DFT results

Formula & System & Theory & Remark & Result \\
\hline
P21/c monoclinic phase of Hf$_{0.5}$Zr$_{0.5}$O$_2$ with Sc dopants on 12.5% of cation sites and Mo co-dopants on 6.25% & fully relaxed, single Hf$_{13}$Zr$_{13}$Sc$_4$Mo$_2$O$_{64}$ SQS & HSE06 on r²SCAN+rVV10 geometries & not checked against measurements & energy of the highest filled state with respect to the polar Pca2_1 phase's, with the anions as the alignment reference 0.02 eV; conduction band minimum relative to that of the polar Pca21 phase (aligned at the anions) -0.04 eV \\
reaction CoCp2(g) + 2 SiHCl3(g) + H2(g) → CoSi(s) + SiCl4(g) + 2 CpH(g) + 2 HCl(g) & - & ωB97M-V with measured sublimation enthalpies and rev-vdW-DF2's formation energy of the solid & this method missed its lab check & reaction enthalpy at 298 K -0.46 eV \\
otherwise hydrogen-terminated Ge(001) 2x1 surface & reaction GeCl3* + H* → GeCl2* + HCl(g) (elimination from an adsorbed fragment; the group's Cl leaves with the other site's H) at neighbouring atoms of two dimers in one row (Ge-GeCl3 and Ge-H), 2.56 nm² surface cell & rev-vdW-DF2//r²SCAN+rVV10 & not checked against measurements; the path ends above the lowest product, and the step's own rise may be far lower; the path's product lies well above the lowest & overall activation energy, largest rise from any state to a later one, with desorption included 1.91 eV \\
adsorbed Si$_2$Cl$_6$ on tetragonal MoSi$_2$(112) (Si termination, 4.8 Br/nm² preadsorbed) & surface cell area 1.24 nm² & rev-vdW-DF2 & - & chlorine–silicon bond length in the adsorbate 2.05 angstrom; Si–Si bond distance in the adsorbate 2.35 angstrom \\
Si$_3$N$_4$ (amorphous, surface NH$_2$: 4.3 nm⁻², surface NH: 4.3 nm⁻²) & etch step (*N)2(*NH)Si(NH2) + HF(g) + NH3(g) → (*N)2(*NH)SiF + NH3(g) + NH3(g) (HF replacing NH2, with NH3 as the proton's relay), surface Si with pre-reaction bonds to N of 1.71, 1.71, 1.81 and 1.85 Å, of which the 1.71 Å one breaks, lateral cell area 1.16 nm² & transition-state theory on HSE06-D3(BJ)//r²SCAN+rVV10 & r2SCAN+rVV10 missed its lab check on barriers; a proton is already shared or passed in the adsorbed state; its edge-sharing tetrahedra may be unusually reactive; one patch of a glass that a learned potential made; one site of one small amorphous model; the surface is metastable, as it has a lower form & log₁₀ of the surface reaction rate constant k (s⁻¹) from the adsorbed state at 25 °C -8.9; log₁₀ of the surface reaction rate constant k (s⁻¹) from the adsorbed state at 250 °C 0.8; log₁₀ of the surface reaction rate constant k (s⁻¹) from the adsorbed state at 600 °C 6.0 \\
AlN(0001), with NH2 on three in four of the top Al atoms and NH3 on the rest & one impact of a neutral 25 eV Ar atom, incident along the normal, aimed at a point 0.1 Å from the highest Al atom, on a line that passes 0.75 Å from H 0.6 Å above the top and 0.90 Å from H 0.5 Å above the top, slab at 0 K, depths below the host's highest atom, negative above it & r²SCAN molecular dynamics & the total energy wasn't well conserved; one trajectory, not a mean & slab KE at t = 96.9 fs 9.64 eV; slab KE at t = 127.6 fs 9.49 eV; slab KE at t = 150.6 fs 8.95 eV; slab KE at t = 187.1 fs 9.39 eV; slab KE at t = 203.1 fs 7.86 eV; slab KE at t = 243.5 fs 8.25 eV \\
the gas-phase ligand exchange TiHBr3 + AlH3 → TiH2Br2 + AlH2Br & - & collision-limit rate theory on ωB97M-V//ωB97X-D3(BJ) & not checked against measurements; no saddle was found, and the real rate may be far lower; the pair may be trapped as a complex & decadic logarithm of an upper limit on the probability that a collision results in reaction at 100 °C in the high-pressure limit -2.7; decadic logarithm of an upper limit on the probability that a collision results in reaction at 200 °C in the high-pressure limit -1.8; decadic logarithm of an upper limit on the probability that a collision results in reaction at 300 °C in the high-pressure limit -1.3; decadic logarithm of an upper limit on the probability that a collision results in reaction at 400 °C in the high-pressure limit -0.9 \\
amorphous oxide with a metal composition of In:Ga:Zn = 2:1:1 & O atom (of a hydroxyl; neighbours Zn at 2.08 Å (which has 4 O), In at 2.17 Å (6 O), Zn at 2.21 Å (6 O); H at 0.972 Å; 0.97 Å from the defect) at interstitial H (charge +1; as a hydroxyl; nearest metals Zn at 2.5 Å, In at 2.6 Å, Zn at 2.7 Å, Ga at 2.9 Å and Zn at 2.9 Å) & LAK with a full core hole on r²SCAN geometries & such values missed their lab check; a learned potential made the glass; includes a lasting rearrangement of the glass & O K-edge onset energy relative to that of the same atom in the defect-free cell 1.50 eV; O K-edge XAS centroid shift vs. the same atom in the defect-free structure 0.84 eV \\